First-principles data

When LiBaSr₃Bi₃O₁₂ (space group R-3m) is calculated with GGA-PBEsol, the hole effective mass (harmonic mean over directions) is 1.211 m₀.
We ran r²SCAN on Mo2RuTe4 (space group P-1) (remark: doubtful: the gap is so narrow that the bands may be inverted) and found that its hole effective mass (harmonic mean over directions) is 0.314 m₀.
We ran r²SCAN on Hf₂Ni₂GaSb (space group I-42d) and found that its hole effective mass (harmonic mean over directions) is 0.533 m₀.
We ran AM05 on Al4NPAs2 (space group I-42m) (remark: doubtful) and found that its hole effective mass (harmonic mean over directions) is 0.361 m₀.
We ran BEEF-vdW on BaMgAsH (space group P4/nmm) and found that its hole effective mass (harmonic mean over directions) is 0.604 m₀, its GH is 24.52 GPa, its Young's modulus (Voigt–Reuss–Hill average) is 59.56 GPa, its elastic modulus C11 is 86.26 GPa and its elastic modulus C12 is 10.91 GPa.
We ran GGA-PBEsol on BaSrW₂O₈ (space group I-4m2) (remark: doubtful) and found that its hole effective mass (harmonic mean over directions) is 2.405 m₀.
We ran r2SCAN+D3(BJ) on In₃Ga₃Se₄Te₂ (space group Cm) and found that its hole effective mass (harmonic mean over directions) is 0.273 m₀.
When Sr6Si2SO (space group C2/m) is calculated with MS1, the hole effective mass (harmonic mean over directions) is 0.321 m₀.
We ran GGA-PBEsol on MgHgPbSiP₄ (space group I-4) and found that its hole effective mass (harmonic mean over directions) is 0.220 m₀, its GH is 28.68 GPa, its Young's modulus (Voigt–Reuss–Hill average) is 75.14 GPa, its elastic modulus C11 is 89.49 GPa, its elastic modulus C12 is 52.97 GPa and its elastic modulus C13 is 53.74 GPa.
When Pb0.50Sn0.50Te (alloy, NaCl type, Fm-3m) is measured, the hole mass is 0.385 m_e (4.5e+20 carriers per cm³, 77 K, susceptibility mass, p-type, Drude fit, infrared reflectivity). We ran rSCAN on PbSnTe₂ (space group Amm2) (remark: doubtful) and found that its hole effective mass (harmonic mean over directions) is 0.143 m₀.
We ran r²SCAN on Sr₂Pb₂Sb₂O (space group I4mm) and found that its hole effective mass (harmonic mean over directions) is 0.139 m₀.
We ran TASK on Sr₂TeBr₂ (space group R-3m) and found that its hole effective mass (harmonic mean over directions) is 0.885 m₀.
When a sheet of SnTeS4 (space group C2/m) (1 layer) is calculated with LDA, the hole effective mass (harmonic mean over directions) is 0.477 m₀.
We ran r²SCAN on In₈Al₂AsPSb₈ (space group C222) and found that its hole effective mass (harmonic mean over directions) is 0.064 m₀ and its energy relative to the composition-weighted average of In₄AlPSb₄ and In₄AlAsSb₄ in their I-4m2 forms is -0.389 meV atom⁻¹.
When a two-dimensional structure of Ta₂WMoO₁₁ (space group R3m) (layer count 2) is calculated with LDA (remark: doubtful), the hole effective mass (harmonic mean over directions) is 1.614 m₀.
When Na₂AgPO₄ (space group I-42m) is calculated with r²SCAN, the hole effective mass (harmonic mean over directions) is 1.703 m₀.
When a two-dimensional structure of berndtite (SnS₂) (space group P-3m1) (layer count 2) is calculated with PBEsol+D3, the hole effective mass (harmonic mean over directions) is 1.136 m₀.
We ran r²SCAN on Ba₂Ta₂O₇ (space group C2/m) (remark: doubtful) and found that its hole effective mass (harmonic mean over directions) is 2.576 m₀.
When HgIn₄P₄S (space group R3m) is calculated with LDA (remark: doubtful: the gap is so narrow that the bands may be inverted), the hole effective mass (harmonic mean over directions) is 0.086 m₀.
We ran HSE on ordered Hg₀.₅Zn₀.₅S (space group Pmn2₁) (remark: doubtful) and found that its hole effective mass (harmonic mean over directions) is 0.365 m₀.
When CuAgZnSiS4 (space group Pc) is calculated with r²SCAN, the hole effective mass (harmonic mean over directions) is 0.835 m₀ and the energy relative to the composition-weighted average of Cu₂ZnSiS₄ and Ag₂ZnSiS₄ in their Pmn21 forms is 8.629 meV atom⁻¹.
When SrMoWS6 (space group C2) is calculated with r²SCAN (remark: doubtful), the hole effective mass (harmonic mean over directions) is 0.641 m₀.
When MnPtS₂O₈ (space group C2/m) is calculated with GGA-PBEsol (remark: doubtful), the hole effective mass (harmonic mean over directions) is 3.726 m₀.
We ran MGGAC on SnPb₅S₃Te₂Se (space group Cm) (remark: doubtful) and found that its hole effective mass (harmonic mean over directions) is 0.221 m₀.